According to TASK on r²SCAN geometries, substitutionally Mo-doped Zn2SnO4 (P4122) (25% of Sn sites, 3.1×10²¹ cm⁻³) (neutral dopants in a periodic supercell, undoped r2SCAN lattice parameters, without SOC) (remark: not checked against measurements) has a theoretical centroid of the lowest majority-spin Mo-d-derived gap state relative to E_VBM of 1.92 eV, a theoretical bottom of the lowest majority-spin Mo d level in the gap (above the valence band edge) of 1.78 eV, a theoretical top of the lowest majority-spin Mo d-derived in-gap level above the valence band maximum of 2.04 eV, a filling of the lowest in-gap Mo d level (majority spin) of 100 % and a share on Mo of the lowest majority-spin Mo d level in the gap of 73 %.